tetragonal Be₁₂Nb (I4/mmm) | DFT-r2SCAN | near-Fermi-level density of states (DOS, window half-width ≈ 0.4 eV) 0.184 states/eV per atom
monoclinic Sn₄Ge₆SiC (Cm) | DFT-PBEsol | near-Fermi-level density of states (DOS, window half-width ≈ 0.4 eV) 0.148 states/eV per atom | Hill shear modulus 36.22 GPa | VRH Young's modulus 91.43 GPa | Γ-point frequency of the computational cell's topmost phonon branch 562.2 1/cm | mixing energy relative to Sn₂Ge₃C and Sn₂Ge₃Si in the Imm2 structure 7.837 meV atom⁻¹ | isotropic Poisson ratio (VRH) 0.262
tetragonal La₂PAs (P4/mmm), neutral As-site vacancy (V_As), simulation box of 32 atoms | DFT-PBEsol | near-Fermi-level density of states (DOS, window half-width ≈ 0.4 eV) 0.291 states/eV per atom
rhombohedral HfZn₃Al₃ (R-3m) | DFT-PBEsol | near-Fermi-level density of states (DOS, window half-width ≈ 0.4 eV) 0.346 states/eV per atom | Hill shear modulus 54.34 GPa | VRH Young's modulus 135.4 GPa | stiffness matrix element C11 194.3 GPa | stiffness matrix element C12 48.01 GPa | stiffness matrix element C13 41.12 GPa
hexagonal LaPt₄Zn₆ (P-6m2), neutral Pt-site vacancy (V_Pt) (10-fold site), simulation box of 33 atoms | DFT-PBEsol | near-Fermi-level density of states (DOS, window half-width ≈ 0.4 eV) 0.377 states/eV per atom
tetragonal PtAl₈ (I4/mmm) | DFT-r2SCAN | near-Fermi-level density of states (DOS, window half-width ≈ 0.4 eV) 0.371 states/eV per atom
hexagonal Ti₆FeGe₂ (P-62m), neutral Ti-site vacancy (V_Ti) (13-fold site), simulation box of 27 atoms | DFT-r2SCAN | near-Fermi-level density of states (DOS, window half-width ≈ 0.4 eV) 0.978 states/eV per atom
monoclinic Ta₃Mo₃CN₅ (P2) | OFR2 | near-Fermi-level density of states (DOS, window half-width ≈ 0.4 eV) 0.323 states/eV per atom
orthorhombic ZrTa₂N₄ (Cmcm), As atom occupying a N lattice site (As_N) (next to 4 Ta), x_As = 12.5% | DFT-PBEsol | near-Fermi-level density of states (DOS, window half-width ≈ 0.4 eV) 0.232 states/eV per atom
Ti5Ir3 (P4/mmm), Mo substituting for Ti (site 3 of 3), 1 in 20 | DFT-r2SCAN | near-Fermi-level density of states (DOS, window half-width ≈ 0.4 eV) 0.755 states/eV per atom
tetragonal Ni₃CuAl₂ (P4/mmm), neutral Ni on the Cu site (Ni_Cu), simulation box of 24 atoms | LAK (remark: doubtful: the average over energy may be far from the value at the Fermi level itself, and can even change the other way) | near-Fermi-level density of states (DOS, window half-width ≈ 0.4 eV) 0.550 states/eV per atom
triclinic LaScPt₂O₈ (P-1) | DFT-r2SCAN | near-Fermi-level density of states (DOS, window half-width ≈ 0.4 eV) 0.502 states/eV per atom